Simulation summary

At the harmonic transition-state theory on rev-vdW-DF2 level, CH3C(CH)C(CH2)CH3(ads) → CH3C(CH)C(CH)CH3(ads) + H(ads) on the Ru(10-11) surface (remark: this method missed its lab check on barriers) shows a log₁₀ of the forward rate constant kf (s⁻¹) at 200 °C of 10.6, a log₁₀ of the forward rate constant kf (s⁻¹) at 300 °C of 11.0, a log₁₀ of the forward rate constant kf (s⁻¹) at 400 °C of 11.3 and a log10 of the site-normalized backward rate constant in s⁻¹ at unit coverages, 300 °C of 5.0.
According to harmonic transition-state theory on r²SCAN+rVV10//rev-vdW-DF2, SiH2OH* → SiH2* + OH* on Mo(321) (remark: the same calculation in rev-vdW-DF2 missed its lab check on barriers) has a log₁₀ of the forward rate constant kf (s⁻¹) at 200 °C of 7.3, a log₁₀ of the forward rate constant kf (s⁻¹) at 300 °C of 8.2, a log₁₀ of the forward rate constant kf (s⁻¹) at 400 °C of 8.9 and a log10 of the site-normalized backward rate constant in s⁻¹ at unit coverages, 300 °C of 1.7.